Calculated properties

RuSn in Pm3̄m, No. 221, (110) facet, 4.5 Å thick film
functional: HSE06
electron work function: 4.54 eV

LaAuInGa₂ in Imm2, No. 44, (100) facet, 4.3 Å thick film
functional: r2SCAN
average nearest-neighbor distance: 2.780 Å
film thickness t from the outermost nuclear positions: 3.254 Å
minimum atomic pair distance r_min: 2.653 Å

Mg₄Pd₂Sn₅ in P2/m, No. 10, Ga incorporated on the Sn sublattice (site 2 of 3), 1 in every 15 substituted
functional: MS2
remark: doubtful: it includes the strain energy of another functional's geometry
ΔE_sub: 0.15 eV

CaZnSn in Pnma, No. 62, (001) facet, 4.0 Å thick film
functional: r2SCAN+SOC
remark: doubtful: it includes the strain energy of another functional's geometry
γ_surf: 0.77 J/m²

InGa2As2Sb in Cm, (010) surface, 4.2 Å film
functional: PBEsol
γ_surf: 0.47 J/m²

Mg₂LaPd in Cmcm, No. 63, Cd incorporated on the Mg sublattice, 1 in every 12 substituted
functional: r2SCAN+rVV10
ΔE_sub: -0.27 eV

CoPd₂ in C2/m, No. 12, (001) facet, 11.9 Å thick film
functional: HSE06
remark: doubtful: the cells may be in different spin or electronic states, so their differences needn't come from the stated change
net magnetization: 0.95 μ_B/atom

Pd₄Cu₃As in I4/mmm, No. 139, neutral As-site vacancy, 32-site supercell
functional: mBEEF
D(E) averaged from about 0.4 eV below to about 0.4 eV above EF: 0.370 states/eV per atom